First-principles data

| compound | space group | functional | remark | result |
|---|---|---|---|---|
| film of orthorhombic YGe(111) on cubic CaS(100) | - | r2SCAN+rVV10 | - | shortest interatomic distance across the interface 2.81 Å; interface dipole potential step ΔV 1.03 eV |
| hexagonal ZnO(10-10)/monoclinic AlNbO4(001) | - | r2SCAN+rVV10 with HSE06 band edges | - | valence band offset ΔEv (positive if lower in AlNbO4) 1.19 eV; conduction band offset ΔEc (positive if lower in AlNbO4) -1.40 eV |
| In2TeO6 | P321 | HSE06 | - | calculated band-gap energy 3.16 eV |
| rock-salt MgO(100)/rhombohedral LiRhO2(0001), lattice match 2 | - | r2SCAN+rVV10 with HSE06 band edges | - | valence band offset ΔEv (positive if lower in LiRhO2) -1.77 eV; conduction band offset ΔEc (positive if lower in LiRhO2) 1.54 eV |
| tetragonal ZnSnP2(100)/tetragonal Sr2TiO4(001) | - | r2SCAN+rVV10 with HSE06 band edges | - | valence band offset ΔEv (positive if lower in Sr2TiO4) 2.55 eV; conduction band offset ΔEc (positive if lower in Sr2TiO4) 0.733 eV |
| film of tetragonal FePt(001) on orthorhombic Zn2SnO4(001) [spinel (100)] | - | r2SCAN+rVV10 | this method failed a lab check: work of separation | separation work 2.15 J/m^2 |
| monolayer MoSSe (Se side down) on Ca2N | - | r2SCAN+rVV10 | - | Wad (unrelaxed) 1.18 J/m^2; interface distance d 2.71 Å; contact work function 3.56 eV; change in E_vac after adding the 2D layer 1.26 eV |
| P21/m Zn3Mo2O9(10-2) on P43212 ZnP2(001) | - | r2SCAN+rVV10 with HSE06 band edges | - | valence band offset ΔEv (positive if lower in ZnP2) -2.29 eV; conduction band offset ΔEc (positive if lower in ZnP2) -0.00795 eV |
| film of tetragonal BiOCl(001) on tetragonal BiOI(001), lattice match 2 | - | r2SCAN+rVV10 | - | separation work 0.193 J/m^2; shortest interatomic distance across the interface 3.51 Å; interface dipole potential step ΔV 0.0440 eV |
| Fddd TiGe2(010) on Fd-3m MgCu2(111) | - | r2SCAN+rVV10 | - | separation work 2.82 J/m^2; shortest interatomic distance across the interface 2.49 Å; contact potential 0.184 eV |
| single-layer MoSSe (S side down) contacted by TaN(100) | - | r2SCAN+rVV10 with HSE06 band edges | this method failed a lab check: a barrier's change between two contacts, against spectra | n-type Schottky barrier 0.401 eV; p-type Schottky barrier 1.55 eV |
| cubic SrS(100)/tetragonal KN3(001) | - | r2SCAN+rVV10 with HSE06 band edges | - | valence band offset ΔEv (positive if lower in KN3) 1.98 eV; conduction band offset ΔEc (positive if lower in KN3) -0.128 eV |
| delafossite PtCoO2(01-12)/monoclinic HfO2(11-1) interface | - | r2SCAN+rVV10 with HSE06 band edges | this method failed a lab check: a barrier's change between two metals on one substrate | n-type Schottky barrier 2.61 eV; p-type Schottky barrier 3.05 eV |
| tetragonal LuPO4(100)/hexagonal WSe2(0001) | - | r2SCAN+rVV10 with HSE06 band edges | - | valence band offset ΔEv (positive if lower in WSe2) -3.77 eV; conduction band offset ΔEc (positive if lower in WSe2) 3.10 eV |
| Na2FeAlO4 | P21 | r2SCAN+U | - | magnetic moment 0.00 μB/atom |
| Fm-3m RbCl(110) on P63/mmc BaAgSb(10-12), fit 2 | - | r2SCAN+rVV10 | - | separation work 0.626 J/m^2; shortest interatomic distance across the interface 3.09 Å; interface dipole potential step ΔV -1.05 eV |
| ordered Mg0.5Hg0.5Te | I-42d | r2SCAN+rVV10 | - | ΔHf -0.58 eV per atom |
| P63/mmc CuAlO2(10-10) on P63/mmc WS2(0001) | - | r2SCAN+rVV10 | - | separation work 0.390 J/m^2; shortest interatomic distance across the interface 2.95 Å; interface dipole potential step ΔV -0.110 eV |
| film of cubic TiC(100) on rock-salt MgO(100) | - | r2SCAN+rVV10 | this method failed a lab check: work of separation | separation work 2.31 J/m^2 |
| film of orthorhombic SrHfO3(010) on tetragonal AlInAs2(001) [zincblende (100)] | - | r2SCAN+rVV10 | - | separation work 1.24 J/m^2; shortest interatomic distance across the interface 2.12 Å; interface dipole potential step ΔV -0.453 eV |
| HfMoNiB2 | Imm2 | r²SCAN | - | ΔHf -0.62 eV per atom |
| NiSb/GaP(001) Schottky contact | - | r²SCAN | - | interfacial energy σ 1.01 J/m^2 |
| hexagonal CdS(0001)B/monoclinic Bi2Se3O10(100), lattice match 2 | - | r2SCAN+rVV10 with HSE06 band edges | - | valence band offset ΔEv (positive if lower in Bi2Se3O10) 2.24 eV; conduction band offset ΔEc (positive if lower in Bi2Se3O10) -0.260 eV |
| rhombohedral LaSb5O12(10-11)/InSe(0001) [P63/mmc] | - | r2SCAN+rVV10 with HSE06 band edges | - | valence band offset ΔEv (positive if lower in InSe) -2.43 eV; conduction band offset ΔEc (positive if lower in InSe) 1.15 eV |
| orthorhombic Cu3Sn(001)/trigonal SrZn2P2(10-11) interface | - | r2SCAN+rVV10 with HSE06 band edges | this method failed a lab check: a barrier's change between two metals on one substrate | n-type Schottky barrier 1.14 eV; p-type Schottky barrier 0.302 eV |
| monoclinic NbAs2(001)/hexagonal AlN(10-10) interface | - | r2SCAN+rVV10 with HSE06 band edges | this method failed a lab check: a barrier's change between two metals on one substrate | n-type Schottky barrier 2.43 eV; p-type Schottky barrier 3.21 eV |
| tetragonal Sr4P2O(001)/tetragonal SnO2(100) | - | r2SCAN+rVV10 with HSE06 band edges | - | valence band offset ΔEv (positive if lower in SnO2) 2.55 eV; conduction band offset ΔEc (positive if lower in SnO2) 1.61 eV |
| film of hexagonal CdSe(0001)A on α-Zn2SiO4(21-31), lattice match 3 | - | r2SCAN+rVV10 | - | separation work 0.859 J/m^2; shortest interatomic distance across the interface 2.22 Å; interface dipole potential step ΔV -0.604 eV |
| HfTaC | R-3m | r²SCAN | - | volume per atom 14.9 Å³ per atom |
| SrLa4AcGa5HfO18 | P3 | r²SCAN | - | lattice mismatch strain on GaN(0001) (best symmetry-preserving match) 1.3 %; MCIA on GaN(0001) (mismatch ≤ 2%) 26 Å²; epitaxial strain on GaN(0001) (best simple symmetry-preserving lattice match) 1.3 %; misfit strain for the best simple lattice match to GaN(0001) 1.3 % |
| film of tetragonal WO3(001) on α-SeO2(100) | - | r2SCAN+rVV10 | - | separation work 0.389 J/m^2; shortest interatomic distance across the interface 2.22 Å; interface dipole potential step ΔV -0.233 eV |
| film of zinc-blende AlSb(110) on rhombohedral GeTe(11-20) | - | r2SCAN+rVV10 | - | separation work 0.982 J/m^2; shortest interatomic distance across the interface 2.67 Å; interface dipole potential step ΔV -0.0631 eV |